| Compound | Case | Functional | Remark | ΔEB(Zn 1s, initial state) with respect to the pristine-film Zn average [eV] | Change in the atom's initial-state Zn 1s binding energy on introducing the defect [eV] |
|---|---|---|---|---|---|
| amorphous indium zinc oxide with an atomic In:Zn ratio of 5:1 | Zn atom (bonded to 4 O; 2.97 Å from the defect) at an O vacancy holding two H (charge +2; as one H on metal and a hydroxyl; the missing O was bonded to 3 In; nearest metals In at 2.0 Å, In at 2.3 Å, In at 2.7 Å, Zn at 2.8 Å and In at 3.5 Å) | r²SCAN | not checked against measurements; a learned potential made the glass; without the cell's charged background, about 0.2 eV higher per unit of positive charge; with the core hole its sign may differ | -0.03 | 0.14 |
| amorphous In-Ga-Zn oxide (In:Ga:Zn = 1:3:6) | Zn atom (bonded to 4 O; 1.99 Å from the defect) at an O vacancy (charge 0; the missing O was bonded to 1 Ga and 3 Zn; nearest metals Zn at 1.5 Å, Ga at 1.6 Å, Zn at 2.0 Å, Zn at 2.7 Å and Zn at 3.5 Å) | r²SCAN | not checked against measurements; a learned potential made the glass; with the core hole its sign may differ | 0.71 | 0.33 |